Simulation summary

amorphous mixed oxide of indium, gallium and zinc in the atomic proportions 1:1:4, In atom (bonded to 4 O; 3.25 Å from the defect) at an O vacancy holding one H (charge -1; as H on metal; the missing O was bonded to 1 In, 1 Ga and 2 Zn; nearest metals Ga at 1.9 Å, Zn at 2.1 Å, In at 2.4 Å, Zn at 2.6 Å and In at 3.3 Å) / DFT (r2SCAN) (remark: not checked against measurements; a learned potential made the glass; it may ionize in a larger cell; metals trap two of the electrons, and in HSE06 such forms are almost never as stable as charge +1; without the cell's charged background, about 0.2 eV higher per unit of positive charge; with the core hole its sign may differ) / initial-state chemical shift of the In 1s binding energy from its mean in the defect-free film 0.17 eV / initial-state chemical shift of the In 1s XPS binding energy from the same atom's defect-free value -0.36 eV
amorphous In-Ga-Zn oxide (In:Ga:Zn = 2:1:3), O atom (bonded to 1 Ga and 3 Zn; 3.48 Å from the defect) at an O vacancy (charge 0; the missing O was bonded to 2 In and 1 Zn; nearest metals Zn at 1.3 Å, In at 2.1 Å, In at 2.2 Å, Ga at 2.9 Å and Ga at 3.0 Å) / DFT (r2SCAN) (remark: not checked against measurements; a learned potential made the glass; with the core hole its sign may differ) / initial-state chemical shift of the O 1s binding energy from its mean in the defect-free film 0.50 eV / initial-state chemical shift of the O 1s XPS binding energy from the same atom's defect-free value -0.07 eV
H interstitial near where pseudomorphic In0.5Ga0.5P meets the (001) face of GaAs, 0.4 Å into the GaAs from interface 1, bonded to 1 P at charge +1, bonded to 1 Ga at charge -1 / HISS (remark: one site in one model; a metastable level in HSE06; its depth differs with its charge; the same calculation in HSE06 missed its lab check) / (0/-1) charge transition level above the VBM of GaAs 0.67 eV
single Pb adatom on the Cu(100) surface / DFT-PBEsol (remark: the same calculation in r2SCAN+rVV10 missed its lab check on metal adatoms) / atomic adsorption energy with respect to the isolated atom (negative means binding) -3.800 eV
amorphous indium zinc oxide with an atomic In:Zn ratio of 1:2, O atom (bonded to 2 In and 2 Zn; 3.43 Å from the defect) at interstitial H (charge +1; as a hydroxyl; nearest metals Zn at 2.3 Å, In at 2.5 Å, In at 2.6 Å, In at 2.8 Å and In at 2.9 Å) / LAK on r²SCAN geometries (remark: such values missed their lab check; a learned potential made the glass) / ¹⁷O QCC (C_Q) -2.10 MHz
the reaction Hf(NH3)I2* → Hf(NH2)I2* + H* on Hf/N-terminated HfN(100) / r²SCAN+rVV10//rev-vdW-DF2 (remark: the same calculation in rev-vdW-DF2 missed its lab check; the barrier may be too low, as DFT didn't follow the whole path) / Ea from the adsorbed reactant 0.65 eV
3C-SiC (F-43m, No. 216), Cu(Si), 3C polytype, charge -2, spin 1/2, about C1 symmetry / DD-PBE0 on HSE06 geometries / total spin population on the C atoms 0.54 electrons / total spin population on the Cu atoms 0.40 electrons / total spin population on the Si atoms 0.05 electrons
Be on Ru's site in amorphous Ru80P20, mean over sites / PBEsol on r²SCAN geometries (remark: not checked against measurements; a learned potential made the glass; sites were chosen for an easy hop of the host's atom) / solute–vacancy binding energy for an adjacent Ru vacancy (positive = attraction) 0.02 eV